Relaxed structures from a DFT study of AlH(CH3)2 adsorbed on Al-terminated θ-CuAl2(001) precovered with 2.2 hfac per nm²

They can include metastable forms and reference structures, such as a clean host or a free molecule. Learned potentials proposed many of the starting structures, and made any amorphous part.

A slab (Al80C20Cu30F24H4O8), relaxed in rev-vdW-DF2 with the first 60 atoms held:
166
Lattice="13.5152 0 0 0 13.5152 0 0 0 32.5" pbc="T T F"
Al 2.275 0.068 6
Al 5.474 0.428 6
Al 13.447 2.275 6
Al 3.131 2.635 6
Al 7.681 2.771 6
Al 10.88 3.131 6
Al 5.338 4.978 6
Al 8.537 5.338 6
Al 13.087 5.474 6
Al 2.771 5.834 6
Al 10.744 7.681 6
Al 0.428 8.041 6
Al 4.978 8.177 6
Al 8.177 8.537 6
Al 2.635 10.384 6
Al 5.834 10.744 6
Al 10.384 10.88 6
Al 0.068 11.24 6
Al 8.041 13.087 6
Al 11.24 13.447 6
Cu 0 0 7.218
Cu 9.461 1.352 7.218
Cu 5.406 2.703 7.218
Cu 1.352 4.055 7.218
Cu 10.812 5.406 7.218
Cu 6.758 6.758 7.218
Cu 2.703 8.109 7.218
Cu 12.164 9.461 7.218
Cu 8.109 10.812 7.218
Cu 4.055 12.164 7.218
Al 3.987 0.924 8.435
Al 7.186 1.284 8.435
Al 11.736 1.419 8.435
Al 1.419 1.779 8.435
Al 9.393 3.627 8.435
Al 12.591 3.987 8.435
Al 3.627 4.122 8.435
Al 6.826 4.482 8.435
Al 1.284 6.33 8.435
Al 4.482 6.69 8.435
Al 9.033 6.826 8.435
Al 12.232 7.186 8.435
Al 6.69 9.033 8.435
Al 9.889 9.393 8.435
Al 0.924 9.529 8.435
Al 4.122 9.889 8.435
Al 12.096 11.736 8.435
Al 1.779 12.096 8.435
Al 6.33 12.232 8.435
Al 9.529 12.591 8.435
Cu 0 0 9.653
Cu 9.461 1.352 9.653
Cu 5.406 2.703 9.653
Cu 1.352 4.055 9.653
Cu 10.812 5.406 9.653
Cu 6.758 6.758 9.653
Cu 2.703 8.109 9.653
Cu 12.164 9.461 9.653
Cu 8.109 10.812 9.653
Cu 4.055 12.164 9.653
Al 5.51 0.449 10.728
Al 10.965 3.12 10.712
Al 8.023 13.132 10.715
Al 3.129 2.579 10.832
Al 2.832 5.82 10.765
Al 0.377 8.027 10.846
Al 4.989 8.195 10.8
Al 8.207 8.545 10.792
Al 2.592 10.423 10.769
Al 5.821 10.729 10.825
Al 11.251 13.413 10.848
Al 2.269 0.045 10.935
Al 0.009 2.262 10.872
Al 7.705 2.781 10.912
Al 5.417 4.973 10.878
Al 8.553 5.327 10.879
Al 13.077 5.463 10.909
Al 10.752 7.697 10.865
Al 10.385 10.878 10.889
Al 0.023 11.279 10.889
Cu 9.518 1.383 12.103
Cu 10.823 5.455 12.111
Cu 2.652 8.132 12.109
Cu 8.077 10.868 12.063
Cu 4.104 12.197 12.09
Cu 0.05 0.012 12.186
Cu 5.485 2.747 12.157
Cu 1.355 4.054 12.17
Cu 6.8 6.75 12.161
Cu 12.152 9.535 12.174
Al 6.424 12.488 12.925
Al 11.83 1.657 12.994
Al 3.675 4.272 13.006
Al 1.034 9.761 13.028
Al 4.148 0.955 13.066
Al 9.612 3.631 13.121
Al 1.236 6.393 13.062
Al 4.453 6.793 13.092
Al 9.068 7.051 13.149
Al 6.682 9.065 13.111
Al 4.137 9.903 13.093
Al 9.426 12.675 13.052
Al 9.776 9.617 13.321
Al 7.322 1.399 13.391
Al 1.239 1.922 13.444
Al 12.619 4.168 13.427
Al 11.86 7.443 13.379
Al 12.352 11.811 13.449
Al 2.001 12.187 13.445
Al 6.655 4.668 13.45
O 2.773 1.191 14.308
O 8.163 3.882 14.296
O 13.303 6.718 14.279
O 10.656 12.035 14.307
O 10.565 7.196 14.719
O 0.214 1.96 14.936
C 7.777 2.64 15.031
O 5.69 4.8 14.97
C 10.219 10.788 15.009
O 13.19 11.285 14.958
C 13.018 5.478 15.066
C 2.451 13.464 15.074
F 1.882 5.571 15.212
F 10.153 2.547 15.284
F 8.171 12.008 15.318
F 4.85 13.385 15.262
C 10.754 6.348 15.775
C 12.585 10.446 15.816
C 0.352 1.046 15.919
C 8.95 2.282 15.931
C 6.604 2.805 15.92
C 5.719 3.815 15.882
C 11.828 5.561 15.941
C 11.268 10.176 15.855
C 9.059 11.149 15.932
C 3.664 13.127 15.938
C 1.316 0.117 16
C 0.719 5.362 15.973
F 1.026 9.124 16.014
F 3.414 3.41 16.172
F 8.421 6.237 16.171
F 11.626 0.428 16.315
F 8.932 0.978 16.257
F 8.36 10.041 16.275
F 3.675 11.819 16.275
F 0.825 4.174 16.567
H 10.909 9.455 16.589
H 6.491 2.041 16.691
C 0.049 9.767 16.741
C 4.543 3.849 16.826
H 11.851 4.908 16.816
C 9.635 6.427 16.779
H 1.268 12.913 16.817
C 12.718 1.022 16.895
F 0.768 6.309 16.932
F 3.759 0.324 17.079
F 9.016 2.983 17.08
F 9.426 11.765 17.075
F 12.326 2.267 17.265
F 4.277 5.101 17.257
F 9.576 7.66 17.351
F 12.989 8.853 17.542
F 0.701 10.66 17.529
F 9.752 5.527 17.766
F 4.704 3.057 17.903
F 12.993 0.324 18.014
